Calculated properties

crystal, symmetry, method, bulk modulus [GPa]
hexagonal BaPd₂, P6/mmm, PET-OMat-S (machine-learned potential), 53
trigonal Ba₂H₆Zn, P3̄m1, SevenNet-0 (machine-learned potential), 39
monoclinic AlCd₄InSi₂Sr₂, C2, PET-MAD-S 1.6 (machine-learned potential), 53
tetragonal Cu₄Ga₂Y, I4/mmm, PET-OMat-S (machine-learned potential), 101
trigonal Cd₄Se₅TeZn₂, P3m1, Stillinger-Weber (force field), 57
monoclinic InLaSe₃, P2₁/m, PBEsol, 43
Mo2AsP, Imm2, PBEsol, 220
NbTiGe, I4/mmm, PBEsol, 169
tetragonal Ca₂CuLa, P4mm, PET-OMat-S (machine-learned potential), 25
tetragonal BaPtSiZn₂, I4mm, PBEsol, 80
hexagonal CN₄Nb₄V, P6̄m2, PET-OMat-S (machine-learned potential), 301
monoclinic O₄PdTe, C2/c, PBEsol, 33